Simulation summary

Compound, Symmetry, Case, Theory, Remark, Result
gaseous AsMe2(NCO), -, name: (isocyanato)dimethylarsine, binary-encounter-Bethe (BEB) theory on G0W0 levels//ωB97X-D3(BJ), not checked against measurements, electron-impact ionisation rate coefficient for Maxwellian electrons at kT = 2 eV 3.4e-16 m³/s; electron-impact ionisation rate coefficient for Maxwellian electrons at kT = 3 eV 2.8e-15 m³/s; electron-impact ionisation rate coefficient for Maxwellian electrons at kT = 5 eV 1.8e-14 m³/s; electron-impact ionisation rate coefficient for Maxwellian electrons at kT = 10 eV 9.9e-14 m³/s
amorphous In-Ga-Zn-O (In:Ga:Zn = 3:2:1), -, "In atom (bonded to 5 O; 3.62 Å from the defect) at an O vacancy (charge 0; the missing O was bonded to 1 In, 1 Ga and 1 Zn; nearest metals Zn at 1.5 Å, Ga at 1.7 Å, In at 2.5 Å, In at 3.1 Å and Ga at 3.4 Å)", r2SCAN, "such values missed their lab check, which had only other elements; a learned potential made the glass", QCC C_Q for In-115 196 MHz; quadrupolar asymmetry 0.61
amorphous In-Zn mixed oxide with a molar In-to-Zn ratio of 2:1, -, "O atom (bonded to 2 In and 2 Zn at 2.04 to 2.11 Å), quenched sample no. 4, free of defects", r²SCAN with semicore states, such values missed their lab check; a learned potential made the glass, oxygen-17 quadrupolar coupling C_Q 2.04 MHz
amorphous In-Ga-Zn oxide (In:Ga:Zn = 1:1:2), -, "Zn atom (bonded to 4 O; 3.43 Å from the defect) at an O vacancy (charge 0; the missing O was bonded to 2 In and 2 Zn; nearest metals Zn at 1.6 Å, In at 1.9 Å, In at 2.4 Å, Zn at 2.6 Å and Ga at 3.3 Å)", r2SCAN, not checked against measurements; a learned potential made the glass; with the core hole its sign may differ, initial-state Zn 1s core-level shift (CLS) from the mean Zn binding energy in the defect-free film -0.05 eV; change in the atom's initial-state Zn 1s binding energy on introducing the defect 0.02 eV
stibnite Sb2S3, -, interstitial ruthenium atom (Ru_i), r²SCAN+rVV10 with HSE06 band edges, a lower state may be missing; less sure for a partly filled d or f shell; a charge may not be stable; an unsure finite-size correction, (6+/4+) transition level above the valence band 0.18 eV; (6+/4+) transition level below the conduction band 1.65 eV
clean (110) surface of GaSb, -, "neutral Mg atom on Ga's site, periodic surface cell, 1.58 nm²", HSE06-D3(BJ)//r²SCAN+rVV10, r2SCAN+rVV10 missed its lab check; its electronic state is in doubt, "E_seg (layer 6 → top layer), negative if favorable -0.17 eV; segregation energy from the sixth atomic layer to the second atomic layer, negative if favourable -0.20 eV; segregation energy from the sixth atomic layer to the third atomic layer, negative if favourable -0.02 eV; ΔE(6→4), negative when favorable -0.02 eV"
an O dangling bond (backed by one Ge) with F in place of the O near the interface of GeO2 on Ge(001) (model 2), -, 4.3 Å into the amorphous GeO2 from interface 2, HSE06, one site in one model; shallow levels aren't counted, stable charge state throughout the Ge band gap 0.00 e
monoclinic ZrO2, P21/c, "La on Zr's site next to a vacancy of O, charge -2, spin 1/2, on the O site with 3 Zr at a mean 2.09 Å, about C1 symmetry, nucleus: Zr with 6 O at 2.16 to 2.46 Å, with the most spin", DD-PBE0 on HSE06 geometries, -, net unpaired spin inside the atomic Voronoi polyhedron 0.435 electrons
HfF4(100), -, "ligand transfer F* + Sn(CH3)4 → CH3* + SnF(CH3)3, which hands CH3 to a top Hf atom (originally bonded to 6 F), 1.52 nm² cell", ωB97M-V//r²SCAN+rVV10, r2SCAN+rVV10 missed its lab check on barriers, activation energy from the adsorbed state 0.56 eV; energy of the transition state relative to the isolated reactants 0.01 eV; reverse activation energy from the adsorbed products 0.68 eV
amorphous In-Ga oxide (In:Ga = 1:1), -, "O atom (bonded to 3 In and 1 Ga; 3.80 Å from the defect) at two interstitial H from a split H2 (charge 0; as one H on metal and a hydroxyl; the metals nearest to either H are In at 1.8 Å, Ga at 2.3 Å, In at 2.7 Å, In at 2.7 Å and In at 2.8 Å)", r2SCAN, "such values missed their lab check; a learned potential made the glass; the sign means little, as η is near 1", oxygen-17 quadrupolar coupling C_Q -2.58 MHz; quadrupolar asymmetry 0.99
rutile GeO2, P42/mnm, "Al on Ge's site next to As on Ge's site, in its lowest form at each charge", HSE06, not checked against measurements, "V_rel (q = 0) -1.7 Å³; formation energy sensitivity to equibiaxial tensile strain in the (001) plane for the defect with charge 0, ∂E_form/∂ε 19 meV/%; strain coefficient of the formation energy for uniaxial stress along [100], tension positive, charge state q = 0 5 meV/%"
the reaction AlI3* → AlI2* + I* on Al/Ni-terminated NiAl(110) precovered with 1.2 iPr-amd per nm², -, "1.64 nm² cell, iPr-amd: N,N'-diisopropylacetamidinate", optB88-vdW//rev-vdW-DF2, the same calculation in rev-vdW-DF2 missed its lab check on clean surfaces' barriers; no saddle was found on the path; the top lies below the separated reactants or products, "apparent barrier along the proposed path, referenced to the gas-phase reactant -1.92 eV"
bixbyite In2O3, -, "nitrogen–tungsten complex (N_O–W_In), ground-state configuration in each charge state", HSE06, not checked against measurements, "change in defect formation energy at -1.5% volumetric strain under hydrostatic deformation, charge state +2, Fermi level at the VBM -25 meV; change in defect formation energy at +1.5% volumetric strain under hydrostatic deformation, charge state +2, Fermi level at the VBM 21 meV; strain-induced change in formation energy of the defect in charge state +2 with the Fermi level at the valence band maximum, most favourable orientation, (001) biaxial strain of -2% 14 meV; strain-induced change in formation energy of the defect in charge state +2 with the Fermi level at the valence band maximum, most favourable orientation, (001) biaxial strain of +2% 45 meV; strain-induced shift in formation energy for the lowest-energy defect orientation, uniaxial stress along [110], -1% strain, q = +2, E_F = E_VBM -10 meV; strain-induced shift in formation energy for the lowest-energy defect orientation, uniaxial stress along [110], +1% strain, q = +2, E_F = E_VBM -14 meV"
otherwise clean GaSb(110), -, "reaction Cl* + H* → HCl(g) (recombinative desorption) at two top atoms that face each other across a trough (Ga-Cl and Sb-H), 1.58 nm² cell", ωB97M-V//r²SCAN+rVV10, r2SCAN+rVV10 missed its lab check on barriers, "energy barrier 0.75 eV; reverse activation energy from the adsorbed products 0.25 eV; energetic span δE, max(E_j − E_i) with state j after state i, desorption included 0.90 eV"
gas-phase oxidative addition Pt(CH3)2(cod) + CH3CH2I → Pt(C2H5)(CH3)2(cod)I, -, "cod: 1,5-cyclooctadiene", transition-state theory with Eckart tunneling on r²SCAN-D4//ωB97X-D3(BJ), the same calculation in ωB97M-V missed its lab check on rates; may be far slower at low pressure; backside and radical paths weren't searched, log10 of the high-pressure-limit rate constant (cm³ molecule⁻¹ s⁻¹) at 100 °C -35.8; log10 of the high-pressure-limit rate constant (cm³ molecule⁻¹ s⁻¹) at 200 °C -31.4; log10 of the high-pressure-limit rate constant (cm³ molecule⁻¹ s⁻¹) at 300 °C -28.6; log10 of the high-pressure-limit rate constant (cm³ molecule⁻¹ s⁻¹) at 400 °C -26.5
low quartz (SiO2), -, "zirconium–zirconium complex (Zr_Si–Zr_Si), charge +1, spin 1/2, about C1 symmetry, nucleus: O with 1 Si at 1.62 Å and 1 Zr at 1.90 Å, 2.51 Å from the atom with the most spin", HSE06, -, ¹⁷O A-tensor eigenvalue of smallest magnitude 0.97 MHz; principal component of A(¹⁷O) with the second-largest magnitude 1.38 MHz; largest-magnitude principal value of the ¹⁷O hyperfine tensor -22.5 MHz; core-polarization contribution to the ¹⁷O isotropic hyperfine coupling constant 6.34 MHz
amorphous In-Zn mixed oxide with a molar In-to-Zn ratio of 1:1, -, nearest metal to an H on metal at an O vacancy holding one H (charge +1), r2SCAN, such values missed their lab check; a learned potential made the glass; some sites aren't minima in HSE06; some sites include a lasting rearrangement of the glass, "magnitude of the ⁶⁷Zn quadrupole coupling constant C_Q, averaged over 14 sites where the metal is Zn 19.8 MHz; minimum absolute nuclear quadrupole coupling constant C_Q of zinc-67 among 14 sites where that atom is zinc 10.7 MHz; maximum absolute nuclear quadrupole coupling constant C_Q of zinc-67 among 14 sites where that atom is zinc 31.6 MHz; 1σ variation over 14 Zn sites in the unsigned ⁶⁷Zn NMR quadrupolar coupling C_Q 7.1 MHz"
oxygen vacancy near the interface of silicon (001) with HfSiO4, -, "HfSiO4/Si(001) interface 1 (upper Si face), 5.6 Å into the a-HfSiO4, site coordinated by 1 Hf and 1 Si", HISS, one site in one model; one charge is only metastable; the same calculation in HSE06 missed its lab check, Fermi energy relative to the Si VBM at which charge states +1 and 0 are equally stable -0.09 eV
bare Ir(111), -, "surface Ir atom (bonded to 9 Ir, and to F of the adsorbate; level with the adsorbate-free surface's top heavy atom; Ir-Ir 2.65 to 2.77 Å, Ir-adsorbate F 2.20 Å; one of 2 alike) beside the adsorbed product of the step WF6 → WF5* + F*, coverage 0.98 per nm²", r²SCAN on r²SCAN+rVV10 geometries, the product may have lower forms, "ground-state Bader charge of Ir 0.15 e; Ir Bader charge (core-hole state, incl. hole charge) -0.01 e"
RhAl, "Pm-3m, No. 221", "silver diffusion via vacancies, substituting for Rh, as a complex with a vacant Rh site", optB86b-vdW on r²SCAN geometries, not checked against measurements; an upper bound; activation energies built on it missed their lab check, E_m (3D) 3.27 eV; energy of the highest solute–vacancy exchange transition state above the lowest-energy solute–vacancy pair 2.14 eV
rutile (TiO2), -, "gold dopant on a titanium site (Au_Ti), spin-polarized, total moment 0 μB at charge state -1 and 1 μB at charge state -2", DD-r²SCAN, "depends on the cell's size; a lower state was found; such barriers missed their lab check, and real ones can be far lower", electron capture barrier from Marcus theory (initial charge state -1) 0.01 eV
reaction Ru(EtCp)(dmpd)* + O* → Ru(dmpd)* + cyclo[C(CH2CH3)(O)CHCHCHCH]* on Ru(10-15) precovered with 5.9 O per nm², -, "1.69 nm² cell, dmpd: 2,4-dimethylpentadienyl", harmonic transition-state theory on RPBE//rev-vdW-DF2, "the layer rearranges into a higher form than its reference, and a lower one may exist; the barrier may be far too high, as the path may not begin at the reactant's lowest pose; the search may have missed a lower arrangement of the layer; the barrier may be too low, as DFT didn't follow the whole path; DFT didn't follow the whole path; the saddle is mainly another motion than the bond's breaking; may be too fast, as any rise to the separated fragments isn't counted", base-10 logarithm of the per-site forward rate constant in s⁻¹ at 200 °C and unit coverages -31.0; base-10 logarithm of the per-site forward rate constant in s⁻¹ at 300 °C and unit coverages -23.4; base-10 logarithm of the per-site forward rate constant in s⁻¹ at 400 °C and unit coverages -18.1
gaseous AsF5, -, name: arsenic pentafluoride, binary-encounter-Bethe (BEB) theory on Hartree-Fock orbitals with an ωB97M-V threshold, this method missed its lab check; its ionization threshold is unsure, peak electron-impact total ionization cross section (TICS) 7.05 Å²
H-covered (11-20) surface of 4H-SiC, -, "reaction Cl(g) + H* → HCl(g) (abstraction by a radical) at a surface Si atom, periodic surface cell, 1.07 nm²", r²SCAN+rVV10, other bonds change too, "ZPE correction to the activation barrier, measured from the start of the path -0.07 eV; ΔZPE of the transition state relative to the separated reactants -0.05 eV; ΔZPE of reaction (separated reactants → separated products) -0.06 eV"
[VO(H3SiO4)(OH)(H2O)3]⁺(aq) + H4SiO4(aq) ⇌ [VO(H3SiO4)2(H2O)3]⁺(aq) + H2O, -, "ligand, in any protonation state: silicate", r²SCAN-D4/SMD//B3LYP-D4 with 12 explicit outer waters, "not checked against measurements, and ωB97M-V/SMD's mean absolute error on binding constants is 2.5 log units", log10 equilibrium constant (25 °C) 0.1
the reaction Hf(cyclo[CCHCHCHCH])Cl* → HfCl* + cyclo[CCHCHCHCH]* on Hf/N-terminated HfN(100), -, -, RPBE//rev-vdW-DF2, the saddle is mainly another motion than the bond's breaking, activation energy (E_a) relative to the adsorbed reactant state 2.44 eV
θ-Al2O3, "C2/m, No. 12", "hafnium–silicon complex (Hf_Al–Si_Al), charge +1, spin 1/2, on the Al site with 4 O at a mean 1.77 Å and the Al site with 6 O at a mean 1.93 Å, about Cs symmetry, nucleus: O with 2 Al at 1.76 to 1.81 Å and 1 Hf at 2.04 Å, 2.04 Å from the atom with the most spin, mean of 2 alike", HSE06, this charge is never the stable one, ¹⁷O isotropic hyperfine coupling constant -27.4 MHz; uniaxial hyperfine constant b of the oxygen-17 nucleus (A∥ = a + 2b) -8.23 MHz; oxygen-17 quadrupole coupling constant (QCC) -1.38 MHz; η_EFG 0.37; net unpaired spin inside the atomic Voronoi polyhedron 0.077 electrons; s-projected spin magnetization within the atom's PAW sphere 0.003 electrons
zinc-blende GeSi, F-43m, "Au on Ge's site, ordered model, charge +1, no free-carrier scattering, 1e20 defects/cm³, 300 K, relaxation-time approximation", r²SCAN + T-matrix and Boltzmann transport, "this method missed its lab check on dopants that give free carriers; rough, as its electronic state depends on the k-points; the real, disordered material conducts heat much less well", upper cutoff frequency for 50% of the cumulative phonon thermal conductivity 3.1 THz; phonon mean free path at 50% cumulative thermal conductivity 35 nm
Ru interstitial in a-GeO2, -, "charge state q = +2, lowest-energy site per supercell, averaged over supercells", r2SCAN, this method missed its lab check; a learned potential made the glass, shortest Ru–X distance (X = any atom) 2.10 Å
β-ZrF4(100) + 1 ZrF4 unit, -, "reaction Zr(OCH3)2* + 2 F* → ZrF2(OCH3)2(g) at the added Zr atom (originally bonded to 6 F), 1.54 nm^2 surface supercell", RPBE//r²SCAN+rVV10, not checked against measurements, energy to desorb the etch product -0.03 eV
In0.5Ga0.5As(110) (clean surface), -, "etch step *GaBr2 + HBr(g) → *GaBr2-Br + H (on 1 As), where Br is shared with In (HBr splitting its H-Br bond; once the site has reacted with 2 HBr), supercell cross-section 1.46 nm²", r²SCAN+rVV10, the alloy is an ordered stand-in, product Ga-Br bond length (new bond) 2.45 Å
"near-interfacial V_O in an amorphous ZrO2/Al2O3 bilayer, both layers amorphous", -, "within a-ZrO2, 2.0 Å beyond interface 1, first shell of 3 Zr", HSE06, one site in one model; this method missed its lab check, isotropic 91Zr hyperfine parameter at the most spin-polarized atom in charge state -1 -173.2 MHz